At the r2SCAN level, FePSe (No. 31) shows a volume of 15 Å^3/atom.

At the r2SCAN+rVV10 level, Y₆CTe₃Se₂ (No. 12) shows a K0 of 77 GPa.

At the r2SCAN level, Sc₂NiAu (No. 123) shows a formation energy from the elements of -0.7 eV per atom.

At the HSE06 level, TaTcIrGa (No. 216) shows a theoretical Eg (direct) of 0.94 eV, a bandgap calculated with spin–orbit coupling (SOC) of 0.21 eV and a theoretical lowest direct energy gap with spin–orbit effects of 1.01 eV.